Simulation summary

[optPBE-vdW] Y3Pt2Ni in P4/mmm: DOS within ~0.4 eV of E_F = 0.611 states/eV per atom, G_Hill = 38.16 GPa, Young's modulus (Voigt–Reuss–Hill average) = 101.7 GPa, elastic stiffness coefficient c11 = 156.2 GPa, elastic stiffness coefficient c12 = 74.63 GPa, elastic stiffness coefficient c13 = 72.13 GPa
[DFT (r2SCAN)] Ba2SrSeO6 in Fm-3m: computed electronic band gap = 3.40 eV
[r2SCAN+rVV10] ordered PtS0.2Se0.8Te in P3m1, neutral tellurium-site vacancy (site 4 of 5), 45-atom cell: average outward relaxation of the first-neighbor shell around the defect = -0.030 Å, maximum host-atom displacement = 0.108 Å
[PET-OMAD-S (machine-learned potential)] Y4PtIn3 in P4/mmm: lowest zone-centre optic mode frequency (negative when imaginary) = 45.79 cm^-1
[MACE-MPA-0 (machine-learned potential)] VWGeSi3 in P4mm: mean atomic volume = 13.6 Å³ per atom
[DFT-PBEsol] La5Ga2 intermetallic in C2/c: a-axis lattice constant = 16.02 Å, cell length b = 5.806 Å, cell parameter along the c axis = 8.729 Å, crystal density = 6.856 g/cm3, average nearest-neighbour interatomic distance = 3.119 Å, β (conventional cell) = 95.62 deg
[TM] L10 CoNi, (1 1 0) slab, 6.9 Å film: magnetic moment per atom = 1.25 μB/atom
[DFT-PBEsol] monoclinic gadolinium orthoniobate, substitutional sodium impurity at the niobium site, 1 in 4: total magnetic moment per cell = 24 Bohr magnetons, highest spin magnetic moment among all atomic sites = 6.814 Bohr magnetons
[GAM] mercury phosphide HgP2 in Pna2_1, (1 0 0) slab, 4.9 Å film (remark: doubtful: it includes the strain energy of another functional's geometry): surface energy σ = 0.28 J/m^2
[GAM] IrCo2 in C2/m, (001) surface, 11.6 Å film: computed electronic band gap = 0.00 eV
[DFT-PBEsol] lutetium scandium carbide LuSc3C3 in Cc: computed electronic band gap = 0.21 eV
[hybrid DFT (HSE06)] MoInO4 in Cmmm, (010) surface, 10.2 Å film (remark: doubtful: the run may have ended in a false, metastable or unconverged electronic or spin state): work function Φ = 4.97 eV
[DFT-PBEsol] Mg2AuAg in Fm-3m, (110) surface, 9.2 Å film: work function Φ = 4.12 eV
[DFT (LDA)] Ca4Ag2Ga intermetallic in R-3m, (0001) slab, 8.3 Å film: work function Φ = 1.82 eV
[hybrid DFT (HSE06)] TiSi6C7 in Imm2, substitutional germanium impurity at the carbon site (site 4 of 4), 7.14% Ge: computed largest eigenvalue gap in the neighborhood of the Fermi level = 0.574 eV, computed energy of the lowest unoccupied state relative to the highest occupied state = 0.574 eV
[AM05] AgHgPS4 in Pc, neutral phosphorus-on-mercury antisite defect, 28-atom cell, from the pure elements (remark: doubtful: it includes the strain energy of another functional's geometry): E_f = 1.92 eV
[DFT (r2SCAN)] K3H2F in I4/mmm, neutral H vacancy, 30-atom cell: average outward relaxation of the first-neighbor shell around the defect = 0.072 Å, maximum host-atom displacement = 0.097 Å
[DFT-PBEsol] Y3PbC in Pm-3m, Bi substituting for Pb, 1 in 8: DOS within ~0.4 eV of E_F = 0.450 states/eV per atom
[MACE-MPA-0 (machine-learned potential)] Zr4Ta2C5 in C2/m, S substituting for C (site 2 of 3), 1 in 15: substitution energy = -0.36 eV
[DFT (r2SCAN)] Ta2Si (ditantalum silicide) in I4/mcm, substitutional nickel impurity at the tantalum site, 1 in 16: DOS within ~0.4 eV of E_F = 0.533 states/eV per atom
[SCAN+rVV10] Heusler Ni2CuSn: DOS within ~0.4 eV of E_F = 0.568 states/eV per atom
[MACE-MPA-0 (machine-learned potential)] ordered Hf0.5Zr3.5PtCu in Cm: G_Hill = 54.26 GPa, Young's modulus (Voigt–Reuss–Hill average) = 144.4 GPa, highest Γ-point phonon frequency of the simulation cell = 204.0 cm^-1, mixing enthalpy with respect to Cmmm Hf4PtCu and Cmmm Zr4PtCu = 1.274 meV/atom, Poisson's ratio from the Hill-averaged bulk and shear moduli = 0.331, v_L (polycrystal) = 4.784 km s⁻¹
[DFT-PBEsol] beryllium zinc telluride Be2ZnTe3 in Cc, neutral beryllium-site vacancy (site 2 of 2), 36-atom cell (remark: doubtful: the moment doesn't fit the electron count, so bands are partly filled on this k-mesh): total magnetic moment per cell = 0.505 Bohr magnetons, highest spin magnetic moment among all atomic sites = 0.046 Bohr magnetons
[DFT (r2SCAN)] BaCuSn in C2/m, (110) surface, 8.3 Å film: surface energy σ = 0.85 J/m^2
[hybrid DFT (HSE06)] In3P2As in P1, S substituting for P (site 1 of 3), 1 in 12 (remark: doubtful): substitution energy = 0.40 eV
[r2SCAN+rVV10] Zr2ZnGa3 intermetallic in R-3m: DOS within ~0.4 eV of E_F = 0.436 states/eV per atom
[DFT (r2SCAN)] LaSc2Al3 intermetallic in P4/mmm, (1 1 0) slab, 7.3 Å film: work function Φ = 3.58 eV
[DFT (r2SCAN)] ordered Hg0.5Zn0.5Se0.5Te0.5 in R3m, substitutional copper impurity at the mercury site (next to 3 Se and 1 Te), 1 in 8: a-axis lattice constant = 4.305 Å, cell parameter along the c axis = 42.30 Å, average distance from the dopant site to its 4 nearest neighbors = 2.477 Å, volumetric strain based on volume per atom = -2.453 %
[DFT (r2SCAN)] Ba2SrCaSe4 in P2/m, neutral Ba interstitial, 32-atom cell (remark: doubtful: the moment doesn't fit the electron count, so bands are partly filled on this k-mesh): total magnetic moment per cell = 0.822 Bohr magnetons, highest spin magnetic moment among all atomic sites = 0.127 Bohr magnetons
[DFT-PBEsol] Mg2Sc2Pd3Pt9 intermetallic in I4/mmm: formation energy = -0.78 eV/atom
[HISS] W8Cr intermetallic in I4/mmm: computed electronic band gap = 0.00 eV
[DFT (r2SCAN)] Sc3AsS2 in P-3m1, substitutional silicon impurity at the arsenic site, 1 in 4: DOS within ~0.4 eV of E_F = 0.409 states/eV per atom